First-principles data

| compound | system | theory | remark | result |
|---|---|---|---|---|
| a-Si3N4 slab terminated by NH2 (4.3 nm⁻²) and NH (4.3 nm⁻²) | reaction Ru(tmm)(CO)3 → Ru(tmm)(CO)2* + CO (Ru(tmm)(CO)3 = tricarbonyl(trimethylenemethane)ruthenium) at a full inhibitor layer of HCOOH (bound by HCOOH + NH2* → CHO2* + NH3; 4.3 per nm²), 1.16 nm² periodic slab model | r2SCAN+rVV10 | an unconfirmed saddle; one patch of a glass that a learned potential made; the slab has a lower form | transition-state Bader charge of the reacting N atom -1.93 e; transition-state Bader charge of the reacting Ru atom 0.85 e; transition-state Bader charge of the reacting C atom 1.11 e |
| AlN(0001) with 0.75 ML NH2 + 0.25 ML NH3 on the surface Al atoms | reaction Mo(CO)6 → Mo(CO)5* + CO, 1.00 nm² periodic slab model | r2SCAN+rVV10 | the polar slab has an unscreened field | transition-state Bader charge of the reacting N atom -1.54 e; transition-state Bader charge of the reacting Mo atom 1.40 e; transition-state Bader charge of the reacting C atom 1.15 e |
| clean Ga-adatom GaN(0001)-(2×2) surface | reaction N2H4(g) → N2H3* + H* (dissociative adsorption; N2H3 goes to the Ga rest atom and H to the Ga adatom) at an adatom and the nearest rest atom (bare Ga and bare Ga), 1.05 nm² simulation cell | r2SCAN+rVV10 | - | transition-state Bader charge of the reacting N atom -0.85 e; transition-state Bader charge of the reacting H atom -0.14 e |
| Mo(110) (clean surface) | reaction Mo(NtBu)2(NMe2)2 → Mo(NtBu)2(NMe2)* + NMe2* (Mo(NtBu)2(NMe2)2 = bis(tert-butylimido)bis(dimethylamido)molybdenum) at a full inhibitor layer of bis(dimethylamino)dimethylsilane (bound by SiMe2(NMe2)2 → SiC6H17N2* + ½ H2; 2.0 per nm²), 1.54 nm² periodic slab model | r2SCAN+rVV10 | an unconfirmed saddle; the inhibitors move aside, over an unknown barrier | transition-state Bader charge of the reacting N atom -1.12 e |
| clean ruthenium (0001) surface | reaction aniline → NHPh* + H* (dissociative adsorption), 1.01 nm² simulation cell | r2SCAN+rVV10 | - | transition-state Bader charge of the reacting N atom -1.12 e; transition-state Bader charge of the reacting H atom 0.10 e |
| bare TiN(100) | reaction [C2H2N3]* + Ru(tmm)(CO)3 → [C2H2N3]Ru(tmm)(CO)2* + CO (Ru(tmm)(CO)3 = tricarbonyl(trimethylenemethane)ruthenium) at a full inhibitor layer of 1,2,4-triazole (bound by triazole → C2H2N3* + ½ H2; 5.6 per nm²), 1.78 nm² cell | r2SCAN+rVV10 | its electronic state is in doubt | transition-state Bader charge of the reacting N atom -1.26 e; transition-state Bader charge of the reacting Ru atom 0.97 e; transition-state Bader charge of the reacting C atom 1.12 e |